First-principles data

- Fm-3m HfO2(110) on P3121 AlPO4(10-10): r2SCAN+rVV10 ideal work of separation 1.32 J/m², interfacial dipole energy -1.93 eV
- anti-K2NiF4-type Ba₄Sb₂O, vacancy on the O sublattice: DD-RSH-CAM (remark: further charges may be stable; The perfect crystal gains by a distortion that a defect or a carrier set off in another calculation, so it is probably unstable at 0 K, and these numbers are for the undistorted form) transition level ε(+2/+1) measured from the VBM 0.37 eV, transition level ε(+2/+1) measured down from the CBM 0.89 eV
- LaPtAu (space group C2/m): DFT (r2SCAN) η of the EFG at La 0.33, EFG tensor eigenvalue V_zz for Pt -24.4 ×10²¹ V/m², η of the EFG at Pt 0.96
- Rb₆AlS₄ (space group P6₃mc): r2SCAN+rVV10 EFG tensor eigenvalue V_zz for Al 0.36 ×10²¹ V/m², η of the EFG at Al 0.01, Al quadrupolar coupling magnitude 1.27 MHz, position of the highest-frequency peak in the aluminum NQR spectrum 0.382 MHz